Simulation summary

Ta2NbVN4 (Pmm2) by HSE06 → density of states within about 0.2 eV of the Fermi level 0.032 states/eV per atom
delafossite AlCuO2 (#166), (10-10) plane strained biaxially by +3%, remaining dimensions unchanged by r2SCAN → energy relative to the unstrained cell 27.89 meV/atom, mean in-plane stress, positive in tension 13.94 GPa
CoRhReSi (#216), constrained to the MnRhCoSi lattice by HSE06 (remark: without LO-TO splitting) → top optical phonon 291 cm-1
Na3H2F (#139) by r2SCAN → lattice constant a 3.330 Å, lattice constant c 14.14 Å, density 1.905 g/cm³, mean distance to the nearest neighbour 2.332 Å, mean distance from Na to its 6 nearest neighbours 2.356 Å
wurtzite CdSe (#186), ε_biax = +1% in the (10-10) plane by HSE06 → calculated smallest direct gap 1.497 eV; vs measured: unstrained CdSe (P63mc): band gap = 1.74 eV (300 K)
Sn3Ge8Pb (#156), (11-20) plane strained biaxially by -2.25%, remaining dimensions unchanged by r2SCAN+rVV10 → energy relative to the unstrained cell 13.27 meV/atom, mean in-plane stress, positive in tension -3.692 GPa
AgCuHgGeSe4 (I-4), +0.5% biaxial strain in the (100) plane by PET-MAD-S 1.6+D3(BJ) (machine-learned potential) → volume 24 Å³/atom
CuIn3Cl4 (#121) by HSE06 → volume 37 Å³/atom